Computed values

We ran r²SCAN+rVV10 on the reaction [C2F3O2]* + Mo(CO)6 → [C2F3O2]Mo(CO)5* + CO at a full inhibitor layer of CF3COOH (bound by CF3COOH + OH* → C2O2F3* + H2O; 3.4 per nm²) on amorphous SiO2 with 4.1 OH/nm² (1.45 nm² periodic slab model) (remark: not checked against measurements; an unconfirmed saddle; one patch of a glass that a learned potential made; the slab has a lower form) and found that its transition-state energy (relative to the separated reactants) is 0.80 eV and its activation barrier (from the adsorbed state) is 1.42 eV.
We ran ωB97M-V//r²SCAN+rVV10 on the reaction O-[C3H9Si]* + AlMe2(OiPr) → O-AlMe(OiPr)* + [C3H9Si]Me (AlMe2(OiPr) = isopropoxodimethylaluminium) at a full inhibitor layer of (dimethylamino)trimethylsilane (bound by SiMe3(NMe2) + H* → SiC3H9* + C2H7N; 2.7 per nm²), less one molecule per cell, on amorphous Al2O3 with 7.2 OH/nm² (1.11 nm² periodic slab model) (remark: not checked against measurements; a higher saddle may lie on the way; one patch of a glass that a learned potential made; the slab has a lower form) and found that its transition-state energy (relative to the separated reactants) is -0.47 eV and its activation barrier (from the adsorbed state) is 1.97 eV.